First-principles data

We ran r2SCAN with semicore states on an O atom (bonded to 2 In, 1 Ga and 1 Zn at 1.94 to 2.35 Å) in amorphous InGaZnO$_4$ quenched at 3 K/ps (undefected host, quenched structure no. 5) (remark: such values missed their lab check; a learned potential made the glass) and found that its ¹⁷O C_Q is 2.41 MHz.